Computed values

TASK run on H interstitial in the interfacial region of HfO₂ on Ga-terminated (001) GaAs, 0.1 Å into the amorphous HfO2 from interface 2, the lower cation-terminated (001) face of GaAs against HfO2, bonded to 1 O at charge +1, bonded to 1 Ga + 1 Hf at charge -1 (remark: one site in one model; shallow levels aren't counted) finished: q(EF = E_VBM), GaAs = 1 e, stable charge q at the GaAs conduction-band edge Fermi level position = -1 e
DFT-r2SCAN run on an As vacancy near the interface of pseudomorphic Al0.25Ga0.75As on GaAs(001), 2.1 Å into the Al0.25Ga0.75As from interface 1, at a site bonded to 1 Al + 3 Ga (remark: one site in one model; shallow levels aren't counted) finished: q(EF = E_VBM), GaAs = 1 e, stable charge q at the GaAs conduction-band edge Fermi level position = -3 e
HISS run on an As vacancy near the interface of pseudomorphic In0.5Ga0.5P on GaAs(001), 4.9 Å into the GaAs from interface 1, at a site bonded to 4 Ga (remark: one site in one model; shallow levels aren't counted; the defect moves or rebonds away from this site) finished: q(EF = E_VBM), GaAs = 3 e, stable charge q at the GaAs conduction-band edge Fermi level position = -3 e
TASK run on As vacancy with added H near the interface of Al₂O₃ on GaAs(001) terminated by Ga, 1.7 Å into GaAs from interface 1 (cation-terminated top (001) face of GaAs, in contact with Al₂O₃) (remark: one site in one model; shallow levels aren't counted; the passivant doesn't stay bonded at the defect; includes a wider rearrangement of the stack; its depth differs with its charge) finished: q(EF = E_VBM), GaAs = 2 e, stable charge q at the GaAs conduction-band edge Fermi level position = -2 e